Computed values

polar orthorhombic (Pca21) HfO2 with Sr on 3.12% of the cation sites and compensating vacancies on 1.56% of the O sites, ε_biax = +1%, (001) film, one Hf31SrO63 SQS, monodomain, axes: 1 long, 3 along P (P = 0 in fluorite) by DFT-LDA (remark: not checked against measurements) => piezoelectric charge constant d33,f of a clamped film, perpendicular to the film plane -4.66 pm/V
polar orthorhombic (Pca21) Hf0.5Zr0.5O2 with Y on 6.25% of the cation sites and compensating vacancies on 1.56% of the O sites, ε_biax = -2%, (001) film, one Hf15Zr15Y2O63 SQS, monodomain, axes: 1 long, 3 along P (P = 0 in fluorite) by r2SCAN meta-GGA (remark: not checked against measurements) => piezoelectric charge constant d33,f of a clamped film, perpendicular to the film plane -1.68 pm/V
wz-Al0.75Sc0.25N with O impurities on 6.25% of anion lattice sites, compensated by vacancies on 2.08% of cation lattice sites, (0001) film, -1% biaxial strain, one Al35Sc12N45O3 SQS, single-domain by r2SCAN+rVV10 (remark: this method missed its lab check) => piezoelectric charge constant d33,f of a clamped film, perpendicular to the film plane 6.56 pm/V
polar orthorhombic (Pca21) ZrO2 with La on 6.25% of the cation sites and compensating vacancies on 1.56% of the O sites, ε_biax = +2%, (001) film, one Zr30La2O63 SQS, monodomain, axes: 1 long, 3 along P (P = 0 in fluorite) by r2SCAN+rVV10 (remark: not checked against measurements) => piezoelectric charge constant d33,f of a clamped film, perpendicular to the film plane -7.05 pm/V
wurtzite AlN with La on 16.7% of the cation sites, (0001) film at -3% biaxial strain, one quasi-random Al40La8N48 cell, single domain by r2SCAN+rVV10 (remark: this method missed its lab check) => piezoelectric charge constant d33,f of a clamped film, perpendicular to the film plane 2.15 pm/V
wurtzite Al0.75Sc0.25N:Zr with 6.25% cation-site substitution and 2.08% of cation sites vacant for charge compensation, (0001) film, -1% biaxial strain, one Al32Sc12Zr3N48 SQS, single-domain by DFT-LDA (remark: the same calculation in r2SCAN+rVV10 missed its lab check) => piezoelectric charge constant d33,f of a clamped film, perpendicular to the film plane 12.68 pm/V
polar o-HfO2 co-doped on the cation sublattice with Y (6.25%) and Ta (6.25%), ε_biax = 0%, (001) film, one Hf28Y2Ta2O64 SQS, monodomain, axes: 1 long, 3 along P (P = 0 in fluorite) by DFT (PBEsol) (remark: not checked against measurements) => piezoelectric charge constant d33,f of a clamped film, perpendicular to the film plane -3.60 pm/V
polar orthorhombic (Pca21) Hf0.5Zr0.5O2 with Be on 3.12% of the cation sites and compensating vacancies on 1.56% of the O sites, ε_biax = 0%, (001) film, one Zr16Hf15BeO63 SQS, monodomain, axes: 1 long, 3 along P (P = 0 in fluorite) by DFT-LDA (remark: not checked against measurements) => piezoelectric charge constant d33,f of a clamped film, perpendicular to the film plane -4.14 pm/V
wz-AlN:Mg,Ti with 8.33% Mg and 8.33% Ti as percentages of all cation sites, (0001) film, -3% biaxial strain, one Al40Mg4Ti4N48 SQS, single-domain by DFT-LDA (remark: the same calculation in r2SCAN+rVV10 missed its lab check) => piezoelectric charge constant d33,f of a clamped film, perpendicular to the film plane 3.41 pm/V